Calculations on grain boundary diffusion of Ga along the Σ5 (310)[001] symmetric tilt grain boundary in fcc Au with GGA-PBEsol (remark: the same calculation in r2SCAN missed its lab check) yield a diffusion barrier of the Ga_AuV_Au pair along [001] of 0.51 eV, a diffusion barrier of the Ga_AuV_Au pair along [1$\bar{3}$0] of 0.51 eV, an E$_{m}$ of the Ga interstitial/interstitialcy along [001] of 0.35 eV and an E$_{m}$ of the Ga interstitial/interstitialcy along [1$\bar{3}$0] of 0.59 eV.